DFT results

At the DFT (r2SCAN) level, La₂MgPdO₆ (No. 148) shows a mass per unit volume of 6.84 g/cm^3.